DFT results

r²SCAN molecular dynamics predicts that a PKA on the B sublattice of BN (boron nitride) (F-43m) (single 97.2 eV recoil along [-1 0.15 0.55] in a 184-atom cell at 0 K, 4-fold N coordination, launched 46° from the vector to a bonded neighbour, initial line of flight passing 0.7 Å from the N atom 2.9 Å ahead) has a PKA kinetic energy at t = 2.17 fs of 87.94 eV, a PKA kinetic energy at t = 3.01 fs of 83.95 eV, a PKA kinetic energy at t = 4.45 fs of 73.50 eV, a PKA kinetic energy at t = 7.01 fs of 16.67 eV, a PKA kinetic energy at t = 10.07 fs of 9.10 eV and a PKA kinetic energy at t = 15.35 fs of 5.23 eV.
PBEsol gives perovskite BaTiO3 with 1 Al for Ti and 1 interstitial H in 8 formula units (lowest arrangement found, stress-free, space group P1, pseudocubic axes a ≤ b ≤ c) (remark: not checked against measurements; the cell is polar, so this may be a frozen ferroelectric's response; includes local shifts around the defects) a polarization estimated from nominal ionic charges of 19.9 μC/cm².
PBEsol on HSE06 geometries gives a pair made of a vanadium-on-silicon substitution and a fluorine-on-carbon substitution in 4H-silicon carbide (4H polytype, charge +2, spin 1, on the hexagonal site of C and the quasi-cubic site of Si, about C1 symmetry, nucleus: V with 3 C at 1.99 to 2.03 Å and 1 F at 2.06 Å, part of the defect and with the most spin) (remark: not checked against measurements) a ⁵¹V nuclear quadrupole coupling constant (NQCC) of -5.94 MHz.
PBE0-D3(BJ)//ωB97X-D3(BJ) predicts that the product complex of the gas-phase abstraction Ti(CH3)Cl3 + NH2 → Ti(CH2)Cl3 + NH3 (doublet) (remark: not checked against measurements) has a ΔH(298 K) relative to separated reactants of -95.1 kJ/mol.
HSE06 ΔSCF on r²SCAN+rVV10 geometries predicts that a C atom (bonded to O and 2 C) of intact adsorbed hexafluoroacetylacetone (enol) on hydroxylated monoclinic HfO2(001), with 7.6 bridging OH per nm² (coverage 0.95 per nm²) (remark: not checked against measurements; at best metastable, as a reacted form is lower) has a XPS chemical shift of C 1s referenced to C bound to O and 2 C in gaseous Hhfac, with bond lengths to heavy atoms of 1.31, 1.36 and 1.52 Å of -2.50 eV.
harmonic transition-state theory on optB88-vdW//rev-vdW-DF2 predicts that adsorbed Mo(PF3)2 splitting into adsorbed Mo(PF3) and PF3 on tetragonal MoSi2(110) with Mo/Si termination (remark: the same calculation in rev-vdW-DF2 missed its lab check on barriers; a ligand is bound by another atom than usual; no saddle was found on the path) has a log10 of the rate constant of the forward reaction in s⁻¹ at 200 °C of 11.5, a log10 of the rate constant of the forward reaction in s⁻¹ at 300 °C of 11.9, a log10 of the rate constant of the forward reaction in s⁻¹ at 400 °C of 12.2 and a log10 of the reverse reaction rate per site in s⁻¹ at unit coverages and 300 °C of 9.9.
transition-state theory with Eckart tunneling on r²SCAN-D4//ωB97X-D3(BJ) gives the ligand-exchange pathway from VOCl3 + SiH(CH3)3 to VH(O)Cl2 + SiCl(CH3)3 in the gas phase (remark: not checked against measurements) a log10 of the high-pressure-limit rate constant (cm³ molecule⁻¹ s⁻¹) at 100 °C of -25.3, a log10 of the high-pressure-limit rate constant (cm³ molecule⁻¹ s⁻¹) at 200 °C of -23.1, a log10 of the high-pressure-limit rate constant (cm³ molecule⁻¹ s⁻¹) at 300 °C of -21.7 and a log10 of the high-pressure-limit rate constant (cm³ molecule⁻¹ s⁻¹) at 400 °C of -20.6.
r²SCAN+rVV10 predicts that the band of the rock of CH3 bonded to Si (mixed with the antisymmetric Si-C stretch of CH3 bonded to Si; the 3rd highest in wavenumber of 3 such; one mode per cell) at the reacting site after the step O-H* + SiMe3(NC4H8) → O-SiMe2(NC4H8)* + CH4 on amorphous SiO2 with 4.1 OH per nm² (1.5 nm² cell) (remark: not checked against measurements; one small patch, and a learned potential made the glass; the product may have lower forms) has an infrared intensity per cell for polarization perpendicular to the surface of 0.0 km/mol.
rev-vdW-DF2 gives the reaction CH3O* → HCHO* + H* on Al-terminated D023-ZrAl3(110) a C–H distance in the transition state, breaking bond of 1.74 angstrom, an imaginary frequency of the transition state (magnitude, rigid slab) of 1071 cm⁻¹, a q_ads(TS), net Bader charge of -1.72 e and a ΔE_ZPE‡ for the forward reaction of -0.22 eV.
r²SCAN+rVV10 gives a 6-atom Sn cluster on Si(100)-(2×1):H with one H on each dimer atom (most favorable stacked or standing-up configuration) a closest Sn···Sn contact within the cluster of 2.86 angstrom, a d_min(H_surf) of 3.00 angstrom, a Q_Bader of the cluster of 0.12 e, a net spin magnetisation of the cluster by Hirshfeld partitioning of 0.0 μB and a cluster–substrate binding energy excluding the relaxation of the detached cluster (positive = bound) of 0.58 eV.
HSE06 predicts that Sn on La's site in hexagonal La2O3 (P-3m1) (charge -2, spin 1/2, about C1 symmetry, nucleus: La with 7 O at 2.32 to 2.81 Å, 4.03 Å from the atom with the most spin, mean of 2 alike) (remark: this charge is never the stable one; the isotropic part lacks core polarization) has a ¹³⁹La Fermi contact hyperfine coupling of 16.5 MHz and an anisotropic ¹³⁹La hyperfine coupling constant b (A∥ = a + 2b) of 2.32 MHz.
r²SCAN on PBEsol geometries predicts that silver atoms randomly occupying aluminum lattice sites in NiAl (nickel monoaluminide) (Pm-3m) (24% of Al sites, equivalent to 11.8 per 100 total lattice sites) has a DOS at EF of 0.48 states/(eV atom).